Calculations on Zn on In's site in bixbyite In2O3 in Ia-3 (charge +1, spin 1, on the In site with 6 O at a mean 2.19 Å, about C2 symmetry, nucleus: In with 6 O at 2.11 to 2.25 Å, 4.36 Å from the atom with the most spin, mean of 2 alike) with r²SCAN on HSE06 geometries (remark: a lower, rearranged state exists) yield a CQ(¹¹⁵In) of -135 MHz and an atomic spin population (Voronoi partitioning) of 0.000 electrons.